Calculated properties

- C (space group Fd-3m), interstitial As, in the lowest form on its migration path: DFT (r2SCAN) (remark: a rival form or path lies close; this method missed its lab check) lowest principal value of the elastic dipole (positive if it expands the crystal) (charge -1, Fermi level at the valence band top) 41.8 eV, middle principal value of the elastic dipole (positive if it expands the crystal) (charge -1, Fermi level at the valence band top) 54.2 eV, highest principal value of the elastic dipole (positive if it expands the crystal) (charge -1, Fermi level at the valence band top) 96.3 eV
- 4H-CSi, C–C complex (Cᵢ–C_Si), ground-state configuration in each charge state: DFT (r2SCAN) (remark: not checked against measurements) lowest principal value of the elastic dipole (positive if it expands the crystal) (charge +1, Fermi level at the valence band top) -9.4 eV, middle principal value of the elastic dipole (positive if it expands the crystal) (charge +1, Fermi level at the valence band top) -7.7 eV, highest principal value of the elastic dipole (positive if it expands the crystal) (charge +1, Fermi level at the valence band top) 20.7 eV
- diamond cubic Si (space group Fd3̄m, cubic), F–Pt complex (Fᵢ–Pt_Si), ground-state configuration in each charge state: DD-r2SCAN lowest principal value of the elastic dipole (positive if it expands the crystal) (charge -1, Fermi level at the valence band top) -6.5 eV, middle principal value of the elastic dipole (positive if it expands the crystal) (charge -1, Fermi level at the valence band top) 0.3 eV, highest principal value of the elastic dipole (positive if it expands the crystal) (charge -1, Fermi level at the valence band top) 17.2 eV
- monoclinic HfO₂ (space group P2₁/c, monoclinic), Sr–Si complex (Sr_Hf–Si_Hf), ground-state configuration in each charge state: DD-r2SCAN (remark: not checked against measurements) lowest principal value of the elastic dipole (positive if it expands the crystal) (charge -2, Fermi level at the valence band top) 0.6 eV, middle principal value of the elastic dipole (positive if it expands the crystal) (charge -2, Fermi level at the valence band top) 21.1 eV, highest principal value of the elastic dipole (positive if it expands the crystal) (charge -2, Fermi level at the valence band top) 27.3 eV